Simulation summary

Compound  Space group  Method  Remark  Energy of mixing from MnSe2 and VSe2 in the P-3m1 structure [meV/atom]
MnV3Se8  P-3m1  r²SCAN+rVV10  doubtful: the cell and its end members may not have kept one structure  3.010